First-principles data

| crystal | symmetry | case | method | DOS near EF (about ±0.2 eV) [states/eV per atom] |
|---|---|---|---|---|
| Hf2AlN | R-3m | (11-20) surface plane, 9.5 Å thick film | HISS | 0.301 |